First-principles data

PBEsol+DMFT at 600 K gives Lu2 Mn3 O6 (space group P$\bar{1}$, triclinic) (double counting: following, kelvin: 600) a magnetic-ion character at the poorer band edge in DMFT, set to 0 if gapless or if a wide band determines the gap of 0.0 % and a mean persistent Mn moment (DMFT) of 4.8 μ_B.
PBEsol+DMFT at 600 K with a fixed double counting predicts that LiMn3O4 (space group Immm) (double counting: fixed, kelvin: 600) has a magnetic-ion character at the poorer band edge in DMFT, set to 0 if gapless or if a wide band determines the gap of 0.0 %.
PBEsol+DMFT at 600 K gives B2 Cr1 O6 Y1 (space group R$\bar{3}$, rhombohedral) (double counting: following, kelvin: 600) a magnetic-ion character at the poorer band edge in DMFT, set to 0 if gapless or if a wide band determines the gap of 73 % and a mean persistent Cr moment (DMFT) of 3.0 μ_B.
PBEsol+DMFT at 600 K with a fixed double counting gives Sb2 V3 (space group C2/m, monoclinic) (double counting: fixed, kelvin: 600) a magnetic-ion character at the poorer band edge in DMFT, set to 0 if gapless or if a wide band determines the gap of 0.0 %.
PBEsol+DMFT at 600 K with a fixed double counting predicts that Nb4 Ni1 S8 (space group P6$_{3}$/mmc, hexagonal) has a magnetic-ion character at the poorer band edge in DMFT, set to 0 if gapless or if a wide band determines the gap of 0.0 %.
PBEsol+DMFT at 600 K predicts that Be2 Fe1 O8 P2 (space group P$\bar{3}$, trigonal) (double counting: following, kelvin: 600) has a magnetic-ion character at the poorer band edge in DMFT, set to 0 if gapless or if a wide band determines the gap of 97 %.
PBEsol+DMFT at 600 K with a fixed double counting predicts that Ni2 Si1 Sr1 (space group Pmmn, orthorhombic) (double counting: fixed, kelvin: 600) has a magnetic-ion character at the poorer band edge in DMFT, set to 0 if gapless or if a wide band determines the gap of 0.0 %.
PBEsol+DMFT at 600 K with a fixed double counting gives Fe7 Ga1 N2 (space group Fm$\bar{3}$m, cubic) a magnetic-ion character at the poorer band edge in DMFT, set to 0 if gapless or if a wide band determines the gap of 0.0 % and a mean persistent Fe moment (DMFT) of 1.5 μ_B.